Computed values

At the HSE06 on r2SCAN geometries level, the four-layer hexagonal inclusion on (111) in CdS (space group F-43m) (both faces together) (remark: not checked against measurements) shows a planar fault energy of -22.5 mJ/m². According to RPBE on r2SCAN geometries, the (111) coherent twin boundary in Al (space group Fm-3m) (under 3% tensile strain along the plane's normal, counting the work against that constant stress) (remark: not checked against measurements) has a planar fault energy of 43.1 mJ/m². At the r²SCAN level, the (10-11) coherent twin boundary in Cd (space group P6_3/mmc) (after sliding sideways from the ideal structure) (remark: not checked against measurements; the crystal is soft or unstable, so it depends on the cell's height) shows a planar fault energy of 117 mJ/m². According to LDA on r2SCAN geometries, the intrinsic-type stacking fault on the (111) plane of Si (space group Fd-3m) (under 3% tensile strain along the plane's normal, counting the work against that constant stress) (remark: not checked against measurements) has a planar fault energy of 18.8 mJ/m².